Calculated properties

| compound | symmetry | functional | remark | formation energy [eV/atom] |
|---|---|---|---|---|
| SnSi2Ge3 | I-4m2 | PET-MAD-S 1.6 (machine-learned potential) | - | 0.06 |
| Ba3Pb2Ge7 | C2/m | DFT-LDA | doubtful: it includes the strain energy of another functional's geometry | -0.28 |